Compound & Space group & Case & Method & Result \\
\hline
ZnInGa & P4/nmm, No. 129 & - & HSE & lowest zone-center optical phonon frequency (negative if imaginary) 45.63 cm⁻¹ \\
K₃RbGe₂As₄ & Cm, No. 8 & - & HSE & ΔEf -0.46 eV/atom \\
AgSc₂AsSe₂ & I4̄m2, No. 119 & - & DD-r2SCANH & theoretical smallest direct gap 2.703 eV \\
MgZn₆Se₆Te & R3m, No. 160 & on the lattice of MgCd6Se6Te & HISS & theoretical smallest direct gap 1.226 eV \\
Sr₂In₂O₅ & C2/m, No. 12 & - & GGA-PBEsol & me* 0.26 mₑ \\
Ba₂H₃I & P3̄m1, No. 164 & - & DFT-LDA & theoretical band gap 1.82 eV \\
SrAg2Te2 & P-3m1 & - & WC & me* 0.10 mₑ \\
Ca₄NPSe & Cmcm, No. 63 & - & GGA-PBEsol & K0 60 GPa \\